DFT results

Within LDA on r²SCAN+rVV10 geometries, a wurtzite-phase Al₀.₆₇Sc₀.₃₃N (0001) layer between two grounded Ti-terminated TiN (111) contacts (8 cation planes thick, ordered alloy with zigzag chains of the rarer cation, rock-salt TiN strained to fit the film, abrupt single-domain model, with 1 N added for each outermost cation at its top interface, at the top electrode) (remark: the same calculation in r2SCAN+rVV10 missed its lab check; the electrode is strained by up to 5.6%; an electrode reconstructed; includes any change in the interface's bonding) is found to have a change in electron barrier height on polarisation reversal (pointing away from the electrode minus towards it) of 0.07 eV.

a shorted capacitor of wurtzite Al0.67Sc0.33N (0001) between Mo(110) electrodes (8 cation planes thick, ordered alloy with zigzag chains of the rarer cation, bcc Mo strained to fit the film, abrupt single-domain model, with 1 N added for each outermost cation at its top interface, at the bottom electrode) was studied in RPBE on r²SCAN+rVV10 geometries (remark: the same calculation in r2SCAN+rVV10 missed its lab check; an electrode reconstructed; includes any change in the interface's bonding), where its change in electron barrier height on polarisation reversal (pointing away from the electrode minus towards it) equals -0.17 eV.